First-principles data

BaMg4O5 (C2/m) | DFT (LDA) | hole mass (harmonic mean over directions): 0.916 m_e
MgHgZn2S4 (P3m1) | DFT (PBEsol) | hole mass (harmonic mean over directions): 0.411 m_e | shear modulus (Hill average): 22.10 GPa | Young's modulus (Hill average): 59.68 GPa | elastic constant C11: 95.08 GPa | elastic constant C12: 50.63 GPa
Ga3InO8Zn2 (R-3m) | WC (remark: doubtful) | hole mass (harmonic mean over directions): 2.586 m_e
Pb6S3Se2Te (P3m1) | TASK | hole mass (harmonic mean over directions): 0.511 m_e
CsHgLiSe2 (I-4m2) | PBEsol+D3 | hole mass (harmonic mean over directions): 0.375 m_e
B2CdGeO6 (R-3) | AM05 (remark: doubtful) | hole mass (harmonic mean over directions): 1.651 m_e
Cd2HgTe4Zn (P-4m2) | DFT (LDA) (remark: doubtful: the gap is so narrow that the bands may be inverted) | hole mass (harmonic mean over directions): 0.064 m_e
B3GaN4 (Cm) | DFT (PBEsol) | hole mass (harmonic mean over directions): 0.854 m_e | shear modulus (Hill average): 213.8 GPa | Young's modulus (Hill average): 519.3 GPa | highest zone-centre vibration of the computed cell: 1056 cm⁻¹ | energy of mixing from GaN and BN in the P63mc structure: 316.2 meV/atom | Poisson's ratio (Hill average): 0.214